| Compound | Case | Method | Einstein wavenumber ν̃_E in the stiffest direction with the remaining atoms held fixed [cm-1] | ν̃_E (intermediate-stiffness axis, all other atoms fixed) [cm-1] | Einstein wavenumber along the softest principal axis (all other atoms fixed) [cm-1] |
|---|---|---|---|---|---|
| C-type O3Sc2 | N on the O site, charge +2, C1 symmetry, atom: the defect's N, with 1 O and 3 Sc as neighbours | r²SCAN | 790 | 495 | 232 |